YSc₃Au₂ (space group #26) was studied in r2SCAN, where its ε_2^inter(3 eV) equals 11 and its ε_2^inter(5 eV) equals 5.1.

PaGe3 (space group Pm-3m) was studied in r2SCAN, where its ε_2^inter(0.5 eV) equals 70, its ε_2^inter(0.75 eV) equals 29, its ε_2^inter(1 eV) equals 17, its ε_2^inter(1.25 eV) equals 18, its ε_2^inter(1.5 eV) equals 22 and its ε_2^inter(2 eV) equals 21.